HSE06 on r²SCAN geometries gives a Zn atom (bonded to 4 O; 2.73 Å from the defect) at an O vacancy holding one H (charge +1; as H on metal; the missing O was bonded to 2 Ga; nearest metals Ga at 1.8 Å, Ga at 2.4 Å, Zn at 2.7 Å, Ga at 2.9 Å and Zn at 3.0 Å) in amorphous In-Ga-Zn oxide (In:Ga:Zn = 1:4:1) (remark: such values missed their lab check; a learned potential made the glass) a ⁶⁷Zn quadrupole coupling C_Q (eQV_zz/h) of -23.5 MHz.
LAK on r²SCAN geometries gives a Zn atom (bonded to 3 O and 1 H; to 4 O without the defect; 1.64 Å from the defect) at an O vacancy holding two H (charge 0; as two H on metals; the missing O was bonded to 4 Zn; nearest metals Zn at 1.6 Å, Zn at 2.1 Å, Zn at 2.1 Å, Zn at 2.7 Å and Zn at 3.5 Å) in a-Ga-Zn-O (cation ratio Ga:Zn = 1:5) (remark: such values missed their lab check; a learned potential made the glass; includes a lasting rearrangement of the glass) a ⁶⁷Zn quadrupole coupling C_Q (eQV_zz/h) of 15.8 MHz.
HSE06 on r²SCAN geometries predicts that a Zn atom (bonded to 4 O at 1.83 to 2.34 Å) in In-Ga-Zn oxide (amorphous, 1:1:2 metal atomic ratio) (defect-free, quenched sample 7) (remark: such values missed their lab check; a learned potential made the glass) has a ⁶⁷Zn quadrupole coupling C_Q (eQV_zz/h) of 42.9 MHz.
LAK on r²SCAN geometries gives a Zn atom (bonded to 4 O; 3.21 Å from the defect) at an O vacancy (charge +2; the missing O was bonded to 4 Zn; nearest metals Zn at 2.1 Å, Zn at 2.4 Å, Zn at 2.5 Å, Zn at 3.1 Å and Zn at 3.2 Å) in a-In-Zn-O (cation ratio In:Zn = 1:5) (remark: such values missed their lab check; a learned potential made the glass; includes a lasting rearrangement of the glass) a ⁶⁷Zn quadrupole coupling C_Q (eQV_zz/h) of 24.7 MHz.
r²SCAN predicts that a Zn atom (bonded to 4 O; 3.19 Å from the defect) (the lower in coupling of 2 such) at interstitial H (charge -1; as a hydroxyl; nearest metals Zn at 2.4 Å, Zn at 2.7 Å, Zn at 2.7 Å, In at 2.8 Å and In at 2.9 Å) in amorphous In-Zn oxide (In:Zn = 1:3) (remark: such values missed their lab check; a learned potential made the glass; it may ionize in a larger cell; metals trap two of the electrons, and in HSE06 such forms are almost never as stable as charge +1; includes a lasting rearrangement of the glass) has a ⁶⁷Zn quadrupole coupling C_Q (eQV_zz/h) of 12.0 MHz and an asymmetry ηQ of the quadrupole coupling tensor of 0.88.
HSE06 on r²SCAN geometries gives a Zn atom (bonded to 4 O and 1 H; to 4 O without the defect; 1.87 Å from the defect) at an O vacancy holding one H (charge -1; as H on metal; the missing O was bonded to 2 Ga and 1 Zn; nearest metals Ga at 1.7 Å, Zn at 1.9 Å, Ga at 2.5 Å, Zn at 3.2 Å and Ga at 3.3 Å) in In-Ga-Zn oxide (amorphous, 1:3:6 metal atomic ratio) (remark: such values missed their lab check; a learned potential made the glass; it may ionize in a larger cell; metals trap two of the electrons, and in HSE06 such forms are almost never as stable as charge +1) a ⁶⁷Zn quadrupole coupling C_Q (eQV_zz/h) of -26.0 MHz.
r²SCAN predicts that a Zn atom (bonded to 4 O; 3.49 Å from the defect) at an O vacancy (charge 0; the missing O was bonded to 2 Ga and 1 Zn; nearest metals Ga at 1.5 Å, Ga at 1.5 Å, Zn at 2.3 Å, Ga at 2.9 Å and Ga at 3.3 Å) in amorphous Ga-Zn oxide (Ga:Zn = 2:1) (remark: such values missed their lab check; a learned potential made the glass) has a ⁶⁷Zn quadrupole coupling C_Q (eQV_zz/h) of -19.2 MHz and an asymmetry ηQ of the quadrupole coupling tensor of 0.70.
LAK on r²SCAN geometries gives a Zn atom (neighbours O at 1.96, 2.03, 2.05 and 2.25 Å; H at 1.77 Å; nearest metal In at 2.95 Å; 1.77 Å from the defect) at an O vacancy holding one H (charge -1; as H on metal; the missing O was bonded to 2 In, 1 Ga and 1 Zn; nearest metals In at 1.8 Å, Zn at 1.9 Å, Ga at 2.3 Å, In at 2.6 Å and Zn at 3.0 Å) in amorphous InGaZnO4 (remark: such values missed their lab check; a learned potential made the glass; it may ionize in a larger cell; metals trap two of the electrons, and in HSE06 such forms are almost never as stable as charge +1) a ⁶⁷Zn quadrupole coupling C_Q (eQV_zz/h) of -11.7 MHz and an asymmetry ηQ of the quadrupole coupling tensor of 0.59.
r²SCAN gives a Zn atom (neighbours O at 1.94, 1.97, 2.08 and 2.22 Å; H at 1.75 Å; nearest metal Zn at 2.81 Å; 1.75 Å from the defect) at interstitial H (charge -1; as H on metal; nearest metals Zn at 1.8 Å, In at 2.0 Å, In at 2.1 Å, Zn at 2.9 Å and Zn at 2.9 Å) in a-In-Zn-O (cation ratio In:Zn = 1:2) (remark: such values missed their lab check; a learned potential made the glass; usually not the lowest form at this charge; includes a lasting rearrangement of the glass; the sign means little, as η is near 1) a ⁶⁷Zn quadrupole coupling C_Q (eQV_zz/h) of -13.8 MHz and an asymmetry ηQ of the quadrupole coupling tensor of 0.92.
r²SCAN predicts that a Zn atom (bonded to 4 O at 1.92 to 2.10 Å) in In-Ga-Zn oxide (amorphous, 5:1:6 metal atomic ratio) (defect-free, quenched sample 5) (remark: such values missed their lab check; a learned potential made the glass) has a ⁶⁷Zn quadrupole coupling C_Q (eQV_zz/h) of -24.7 MHz and an asymmetry ηQ of the quadrupole coupling tensor of 0.54.
LAK on r²SCAN geometries gives a Zn atom (bonded to 4 O; 3.81 Å from the defect) at an O vacancy (charge +2; the missing O was bonded to 3 Ga; nearest metals Ga at 2.0 Å, Ga at 2.2 Å, Ga at 2.2 Å, Ga at 3.1 Å and Ga at 3.6 Å) in a-Ga-Zn-O (cation ratio Ga:Zn = 5:1) (remark: such values missed their lab check; a learned potential made the glass) a ⁶⁷Zn quadrupole coupling C_Q (eQV_zz/h) of 47.3 MHz.
r²SCAN predicts that a Zn atom (bonded to 5 O at 2.02 to 2.18 Å) in a-Ga-Zn-O (cation ratio Ga:Zn = 1:1) (defect-free, quenched sample 8) (remark: such values missed their lab check; a learned potential made the glass) has a ⁶⁷Zn quadrupole coupling C_Q (eQV_zz/h) of 15.1 MHz and an asymmetry ηQ of the quadrupole coupling tensor of 0.29.